First-principles data

- Cs3Sc2NpSe6 (C2/m): r2SCAN+rVV10 shifted to the HSE06 gap calculated absorption threshold measured from the band-gap energy 0.14 eV, absorption threshold for vertical transitions at α = 10 μm⁻¹ 2.48 eV, α at 589 nm (direct transitions only) 5.3 per μm, maximum theoretical PV efficiency for a 0.5-micrometer-thick absorber (direct absorption only) 23.8 %
- Ag2SbPS4 (Cm): r2SCAN shifted to the HSE06 gap calculated absorption threshold measured from the band-gap energy 0.12 eV, absorption threshold for vertical transitions at α = 10 μm⁻¹ 2.39 eV, α at 589 nm (direct transitions only) 2.0 per μm, maximum theoretical PV efficiency for a 0.5-micrometer-thick absorber (direct absorption only) 19.8 %